DFT results

| formula | symmetry | functional | volume [Å³ per atom] |
|---|---|---|---|
| TiAgAl<sub>2</sub> | P-6m2 | BEEF-vdW | 16.7 |